At the PET-OMAD-S+D3(BJ) (machine-learned potential) level, xenon tetrafluoride (space group I4/m) shows a softest optical mode frequency at q = 0 (negative if unstable) of 114.8 1/cm. According to optPBE-vdW, ZnAlPSe (space group R3m) has a softest optical mode frequency at q = 0 (negative if unstable) of 79.01 1/cm. According to MACE-MPA-0 (machine-learned potential), LiMgAl4 (space group F-43m) has a softest optical mode frequency at q = 0 (negative if unstable) of 107.3 1/cm. At the GGA-PBEsol level, Cd3SnSe3Te (space group Amm2) shows a softest optical mode frequency at q = 0 (negative if unstable) of 32.05 1/cm.